Simulation summary

pristine Rh(111), ordered monolayer of the phosphonic acid C11H25O4P (R-PO(OH)2 → RPO3H* + ½ H2, R = 11-hydroxyundecyl), molecular coverage 4.6 nm⁻², 2 per periodic cell by BEEF-vdW on rev-vdW-DF2 geometries (remark: this kind of calculation missed its lab check; such changes were mostly too negative) -> work function change upon coating -1.46 eV
amorphous SiO2 with 4.1 OH per nm², surface O atom (bonded to Si, and to W of the adsorbate; 0.5 Å below the adsorbate-free surface's top heavy atom; one of 2 alike) beside the adsorbed product of the step O-H* + O-WCl5* → (O)2WCl4* + HCl (earlier: WCl6 binds at O-H and loses Cl as HCl), coverage 0.69 per nm² by HSE06 ΔSCF on r2SCAN+rVV10 geometries (remark: its lab check passed, but had no case like this; one small patch, and a learned potential made the glass; the surface is metastable, as it has a lower form; the product may have lower forms) -> EB(O 1s) (adsorbate-free surface E_vac = 0, calibrated to one experimental line) 537.72 eV, O 1s binding energy shift relative to the substrate peak -0.45 eV
cubic Mo3Si (Pm-3n, No. 223), helium trapped by the silicon vacancy by PBEsol on rescaled r2SCAN geometries (remark: not checked against measurements) -> log10 of the vacancy concentration per host atom required to trap 50% of the He at 100 °C -43.1, log10 of the vacancy concentration per host atom required to trap 50% of the He at 400 °C -24.4, log10 of the vacancy concentration per host atom required to trap 50% of the He at 800 °C -15.7
monoclinic ZrO2 (P21/c), Ag on Zr's site, net spin 1 μB at charge 0 and 0 μB at charge -1 by HISS (remark: one charge is never the lowest (negative U); the same atoms are lower as another defect; the host also self-traps holes; such barriers missed their lab check, and real ones can be far lower) -> ΔEb for h⁺ capture (Marcus), initial charge state -1 0.00 eV
otherwise H-covered Ge(001) with a (2×1) reconstruction, reaction I* + H* → HI(g) (recombinative desorption) at the two atoms of one dimer (Ge-I and Ge-H), lateral cell area of 2.56 nm² by r2SCAN+rVV10 (remark: this method missed its lab check on barriers; no saddle was found) -> activation barrier 2.43 eV
cleavage of AlI3* into AlI2* and I* on the (110) face of Al/Ni-terminated NiAl predosed with 1.2 iPr-amd per square nanometre, 1.64 nm² cell, iPr-amd: N,N'-diisopropylacetamidinate by harmonic transition-state theory on optB88-vdW//rev-vdW-DF2 (remark: the same calculation in rev-vdW-DF2 missed its lab check on clean surfaces' barriers; no saddle was found on the path; may be too fast, as any rise to the separated fragments isn't counted) -> log₁₀ of the reaction probability per gas-surface collision at 300 °C, without blocking by the layer 0.0
bare (0001) surface of α-Al2O3, ligand transfer O* + BF3 → O-BF2* + F*, which hands F to a top Al atom (originally bonded to 3 O), A = 1.37 nm² per surface cell by RPBE//r2SCAN+rVV10 (remark: not checked against measurements) -> reaction barrier with respect to the adsorbed reactant -0.04 eV, energy of the TS referenced to the separated reactants -0.87 eV, largest cumulative energy rise between any state and a later one on the reaction pathway 0.00 eV
aqueous cleavage of the Si-C bond of Si(OH)-CH2 at a corner of the cage Si4(CH2)6, whose other corners bear H (a cluster model of SiC) by water, 3 further explicit waters, in pure water, a second alternative to the lowest path found, direct path with no adduct by ωB97M-V/SMD//B3LYP-D4 (remark: this method missed its lab check) -> overall free-energy barrier ΔG‡ (25 °C, largest climb from the reactants or any earlier minimum) 214.3 kJ mol⁻¹
otherwise H-saturated Si(110) surface, band of the bend of SiH bonded to two Cl and Ge (the lower in wavenumber of 2 such; one mode per cell) at the reacting site after the step SiHCl3(g) → SiHCl2* + Cl* (at two bonded surface atoms (bare Ge and bare Ge)), A_cell = 1.3 nm² by r2SCAN+rVV10 (remark: the product may have lower forms) -> harmonic vibrational wavenumber ν̃ 747 cm-1, harmonic frequency with H replaced by D 560 cm-1
NF3 adsorbed on hydroxylated m-HfO2(001), 7.6 bridging OH nm⁻², molecular adsorption, coverage 0.95 nm⁻² by r2SCAN+rVV10 (remark: not checked against measurements; at best metastable, as a reacted form is lower in r2SCAN+rVV10) -> ΔE_ads (negative means binding) -0.41 eV
Al7BN8 (Cm), Bi on B's site, an ordered alloy by DFT-HSE06 (remark: this charge state isn't settled) -> distance between Bi and its nearest neighbor N in the -2 charge state 2.29 Å, displacement of Bi from the lattice site in charge state -2 0.31 Å, distance between Bi and its nearest neighbor N in the -4 charge state 2.25 Å, displacement of Bi from the lattice site in charge state -4 0.05 Å
amorphous Ga-Zn-O with Ga:Zn = 2:1, O atom (of a hydroxyl; neighbours Ga at 1.93 Å (which has 5 O), Zn at 2.08 Å (5 O), Zn at 2.16 Å (5 O); H at 0.973 Å; 0.97 Å from the defect) at interstitial H (charge +1; as a hydroxyl; nearest metals Zn at 2.4 Å, Ga at 2.4 Å, Ga at 2.5 Å, Zn at 2.6 Å and Ga at 2.7 Å) by LAK with a full core hole on r2SCAN geometries (remark: such values missed their lab check; a learned potential made the glass) -> defect-induced shift of the same atom's O K-edge onset 2.23 eV, defect-induced shift of the same atom's O K-edge absorption centroid 0.69 eV
single niobium solute atom on a substitutional site 4.5 Å below the (0001) surface of titanium by BEEF-vdW on rescaled rev-vdW-DF2 geometries (remark: the same calculation in rev-vdW-DF2 missed its lab check on pure metals; magnetic, but relaxed without spin) -> substitutional formation energy E_form (Nb supplied by solid niobium, Ti removed to solid titanium) 0.32 eV
O interstitial near the m-HfO2(001)/a-SiO2 interface, 2.2 Å into the monoclinic HfO2 from interface 1, bonded to 2 Hf + 1 O at charge +2, bonded to 2 Hf + 1 Si at charge -2 by TASK (remark: one site in one model; the defect moves or rebonds away from this site; not converged with the cell's size; its depth differs with its charge; the same calculation in HSE06 missed its lab check) -> effective U for charge state +1 0.80 eV, effective U for charge state 0 -0.68 eV, effective U for charge state -1 0.16 eV
hexagonal Ti3SiC2 (P63/mmc, No. 194), Ag diffusion by exchange with a vacancy, replacing silicon, with a silicon-site vacancy as its partner by DFT-r2SCAN (remark: not checked against measurements) -> vacancy–solute binding energy, positive for attraction -0.03 eV
a single Zr adatom at a close-packed step of Mo(110) by r2SCAN+rVV10 (remark: the slab's magnetism may be an artefact) -> nearest-neighbour distance to Mo at the foot of the step 2.70 Å, Bader atomic charge at the step foot 0.91 e, Hirshfeld spin moment, absolute value, at the step's foot 0.01 μB